{"formula": "a-HfO2 (6.7 OH/nm²)", "case": "surface O atom (bonded to Hf, and to Mo of the adsorbate; 0.8 Å below the adsorbate-free surface's top heavy atom) beside intact adsorbed MoF6, coverage 0.84 per nm²", "xc": "HSE06 ΔSCF on r2SCAN+rVV10 geometries", "remark": "its lab check passed, but had no case like this; one small patch, and a learned potential made the glass; partly dissociated, with a bond stretched by over 18%; a bond of the surface opens; less sure, as electrons probably drifted into a level that the hole pulls down", "core-level O 1s binding energy (from the vacuum level of the adsorbate-free surface, calibrated to one measured line) [eV]": 536.35, "core-level O 1s binding-energy shift (relative to the substrate's own line) [eV]": 2.00}
{"formula": "otherwise H-covered Si(001)-2×1, with one Sn atom in the nearest like top site that isn't bonded to the site", "case": "reaction SiHCl3(g) → SiHCl2* + Cl* (dissociative adsorption) at the two atoms of one dimer (bare Si and bare Si), 2.36 nm² cell", "xc": "rev-vdW-DF2//r2SCAN+rVV10", "remark": "not checked against measurements", "adsorption energy before reaction (negative if bound) [eV]": -0.38, "reaction energy (from the separated reactants to the product) [eV]": -2.28}
{"formula": "5-layer stack of MoS2 in AbA BcB CaC BcB AbA stacking", "case": "sites lettered from the bottom, anions in capitals", "xc": "rev-vdW-DF2", "remark": "not checked against measurements", "valence band maximum relative to the vacuum above [eV]": -5.438, "conduction band minimum relative to the vacuum above [eV]": -4.500}
{"formula": "Σ61 (650)[001] symmetric tilt grain boundary in fcc Rh", "xc": "DFT-PBEsol", "remark": "not checked against measurements; a lower structure may exist; may depend on the cell's size", "work of separation [J/m²]": 4.82}
{"formula": "Y3Ag3Ga8", "sg": "Immm", "case": "r2SCAN structure, axes a < b < c", "xc": "LAK + Boltzmann transport with a constant relaxation time", "remark": "the same calculation in r2SCAN missed its lab check on Hall coefficients for a constant mean free path", "ordinary weak-field Hall coefficient at 295 K (negative if electron-like) (field along a) [×10⁻¹⁰ m³/C]": -12.9, "ordinary weak-field Hall coefficient at 295 K (negative if electron-like) (field along b) [×10⁻¹⁰ m³/C]": -5.19, "ordinary weak-field Hall coefficient at 295 K (negative if electron-like) (field along c) [×10⁻¹⁰ m³/C]": -14.3, "ordinary weak-field Hall coefficient at 295 K (negative if electron-like) (averaged over directions) [×10⁻¹⁰ m³/C]": -10.8}
{"formula": "Si(111), with one CH3 on each top Si atom", "case": "recoil ejection of Si(CH3) from the surface, kick along the outward normal to the group Si(CH3) as a whole, which has 3 Si-Si bonds to the surface and whose Si lies 2.30 Å below the highest atom, 1.15 nm² cell at 0 K, one trajectory after a recoil of 8.971 eV", "xc": "r2SCAN molecular dynamics", "kinetic energy of the Si(CH3) along the normal (at 8.43 fs) [eV]": 8.00, "kinetic energy of the Si(CH3) along the normal (at 17.26 fs) [eV]": 5.87, "kinetic energy of the Si(CH3) along the normal (at 29.26 fs) [eV]": 3.29, "kinetic energy of the Si(CH3) along the normal (at 44.26 fs) [eV]": 1.62, "kinetic energy of the Si(CH3) along the normal (at 65.26 fs) [eV]": 0.94, "kinetic energy of the Si(CH3) along the normal (at 90.76 fs) [eV]": 0.72}
{"formula": "chlorine transfer from adsorbed SiCl3OCH(CH2N(CH3)2)(CH3) to the Ni-terminated δ-Ni2Si(100) surface (b < a < c cell) leaving adsorbed SiCl2OCH(CH2N(CH3)2)(CH3)", "xc": "RPBE//rev-vdW-DF2", "remark": "not checked against measurements", "reaction energy (each species adsorbed separately) [eV]": -1.08}
{"formula": "the aqueous cleavage of the Si-C bond of SiF3-CH3 (a cluster model of a low-k organosilicate) by F⁻", "case": "no further explicit waters, etchant at 1 mol/L, associative path", "xc": "ωB97M-V/C-PCM//B3LYP-D4", "remark": "this method missed its lab check; with so few waters the separated reactants lie too high, so the etchant seems too reactive", "Gibbs energy of the reactant complex relative to the separated reactants (25 °C) [kJ/mol]": 14.8, "Gibbs energy of the intermediate relative to the separated reactants (adduct, 25 °C) [kJ/mol]": -85.2}
{"formula": "wurtzite Al0.83Sc0.17N doped with 2.08% Lu on the cation sites", "case": "stress-free, one quasi-random Al39Sc8LuN48 cell", "xc": "DFT (LDA)", "remark": "the same calculation in r2SCAN+rVV10 missed its lab check", "electromechanical coupling kt² [%]": 14.6}
{"formula": "methylated amorphous SiO2 (a model of SiOCH), with 2.8 Si-CH3 and 1.4 OH per nm²", "case": "reaction OH* + ethanedithiol → C2H5S2* + H2O (ethanedithiol = 1,2-ethanedithiol), 1.45 nm² cell", "xc": "ωB97M-V//r2SCAN+rVV10", "remark": "not checked against measurements; one patch of a glass that a learned potential made; the slab may have a lower form", "reaction energy (from the separated reactants to the adsorbed products) [eV]": -0.03, "reaction energy (from the separated reactants to the separated products) [eV]": 0.22, "desorption energy of the gaseous product [eV]": 0.25}
{"formula": "Mo segregant at the Σ11 (113)[1-10] STGB in fcc Ir", "case": "substituting on the most open Ir site, one solute atom per 0.86 nm²", "xc": "DFT-r2SCAN", "remark": "this method missed its lab check", "segregation energy from a substitutional site in bulk Ir (negative if bound) [eV]": 0.06}
{"formula": "clean RuAl(110) slab", "case": "surface Ru atom (bonded to 6 Al and 4 Ru, and to Ti and I of the adsorbate; 0.2 Å above the adsorbate-free surface's top heavy atom) beside intact adsorbed TiI4, coverage 1.00 per nm²", "xc": "PBEsol ΔSCF on r2SCAN+rVV10 geometries", "remark": "its lab check passed, but had no case like this; partly dissociated, with a bond stretched by over 18%; its calibration, in a metal, may not carry over; at best metastable, as a reacted form is lower", "core-level Ru 3d5/2 binding energy (from the Fermi level, calibrated to one measured line) [eV]": 279.02}